Computed values

With DFT-PBEsol, we obtain for V_Se^{0} (next to 4 Zn) in ordered Mg0.5Zn0.5Se [#8] (+0.8% equibiaxial strain in (10-10) ∥ cubic {211}, supercell size: 32 atoms, pure elemental reservoirs) a ΔEf of 3.55 eV.
With SCAN+rVV10, we obtain for V_H^{0} in FeMgRb2H6 [#164] (60-atom simulation cell, with respect to the elemental phases) (remark: doubtful: it includes the strain energy of another functional's geometry) a ΔEf of 1.76 eV.
Calculations on V_Cd^{0} (site 3 of 3) in Cd3B2O6 [#2] (44-atom simulation cell, with respect to the elemental phases) with DFT-PBEsol (remark: doubtful: the cell isn't fully relaxed) yield a ΔEf of 4.65 eV.
Calculations on V_Al^{0} (site 1 of 8) in ordered AlP0.25As0.375Sb0.375 [#8] (32-atom simulation cell, with respect to the elemental phases) with DFT-r2SCAN yield a ΔEf of 3.18 eV.
Calculations on a neutral Bi-on-Ca antisite in CaCuBi [P31m] (27-atom cell, from the pure elements) with DFT-PBEsol yield a ΔEf of 2.82 eV.
With OFR2, we obtain for In_Te^{0} in In2STe2 [#43] (30-atom simulation cell, with respect to the elemental phases) (remark: doubtful: it includes the strain energy of another functional's geometry) a ΔEf of 1.39 eV.
With DFT-HSE06, we obtain for V_Zn^{0} (site 1 of 2) in ordered Mg0.25Cd0.5Zn0.25O [#8] (32-atom simulation cell, with respect to the elemental phases) (remark: doubtful: it includes the strain energy of another functional's geometry) a ΔEf of 6.65 eV.
Calculations on a neutral Zn vacancy (site 3 of 4) in MgHgZn4S6 [P3m1] (36-atom cell, from the pure elements) with PET-MAD-S 1.6 (machine-learned potential) yield a ΔEf of 4.58 eV.
Calculations on a neutral Au-on-Sb antisite in Au2Ga2Sb [P63/mmc] (30-atom cell, from the pure elements) with DFT-r2SCAN yield a ΔEf of 0.00 eV.
With MACE-MPA-0 (machine-learned potential), we obtain for V_Y^{0} (next to 3 Bi and 3 Te) in Y8SiBi3Te4 [#166] (32-atom simulation cell, with respect to the elemental phases) a ΔEf of 1.48 eV.
With DFT (LDA), we obtain for a neutral Mg-on-Pt antisite in Mg8Pt2Bi3 [Cmmm] (26-atom cell, from the pure elements) (remark: doubtful: it includes the strain energy of another functional's geometry) a ΔEf of 2.85 eV.
Calculations on a neutral Hf-on-Zr antisite in Hf2ZrAgN [P4/mmm] (30-atom cell, from the pure elements) with DFT-PBEsol yield a ΔEf of 0.09 eV.
With MACE-MPA-0 (machine-learned potential), we obtain for V_Sc^{0} in Ni2ScSi [#194] (32-atom simulation cell, with respect to the elemental phases) a ΔEf of 3.84 eV.
With SevenNet-0+D3(BJ) (machine-learned potential), we obtain for V_O^{0} (site 3 of 5) in Ti4Pb3SrO12 [#38] (40-atom simulation cell, with respect to the elemental phases) a ΔEf of 4.98 eV.
With DFT-PBEsol, we obtain for V_Ga^{0} (site 3 of 7) in Ga7P4AsSb2 [#8] (28-atom simulation cell, with respect to the elemental phases) (remark: doubtful: it relaxed to a cell whose proportions differ from the given one's by over 8%) a ΔEf of 2.76 eV.
Calculations on F_i^{0} in FeRaTeO6 [#149] (27-atom simulation cell, with respect to the elemental phases) with r2SCAN+rVV10 (remark: doubtful: the reference from which the result counts may be unsound) yield a ΔEf of -2.08 eV.
With MACE-MPA-0 (machine-learned potential), we obtain for Al_Co^{0} in AlCu12PtCo2 [#12] (32-atom simulation cell, with respect to the elemental phases) a ΔEf of -1.43 eV.
With DFT (LDA), we obtain for H_i^{0} in ordered Sn0.25Ge0.75 [#122] (supercell size: 32 atoms, chemical potential limit: Ge-rich) (remark: doubtful: it includes the strain energy of another functional's geometry) a ΔEf of 0.91 eV.
With DFT-r2SCAN, we obtain for V_Yb^{0} in NiYbC2 [#38] (32-atom simulation cell, with respect to the elemental phases) (remark: doubtful: it includes the strain energy of another functional's geometry) a ΔEf of 5.28 eV.
With DFT-HSE06, we obtain for Nb_Ir^{0} in AlIrMo4Nb2 [#6] (32-atom simulation cell, with respect to the elemental phases) (remark: doubtful: it includes the strain energy of another functional's geometry) a ΔEf of 1.03 eV.
Calculations on a neutral B interstitial in LiBa3Ta2O9 [P-3m1] (30-atom cell, from the pure elements) with DFT-r2SCAN yield a ΔEf of -4.30 eV.
Calculations on a neutral Rh vacancy (next to 4 Ni and 8 Rh) in Rh3Ni2 [I4/mmm] (25-atom cell, Ni-rich) with MACE-MPA-0 (machine-learned potential) yield a ΔEf of 1.59 eV.
Calculations on Mn_V^{0} in Al2Ir2Mn2VTa [#115] (32-atom simulation cell, with respect to the elemental phases) with DFT-PBEsol yield a ΔEf of 0.74 eV.
With DFT-PBEsol, we obtain for V_Ti^{0} (site 2 of 2) in CrTi3N4 [#47] (32-atom simulation cell, with respect to the elemental phases) a ΔEf of 3.41 eV.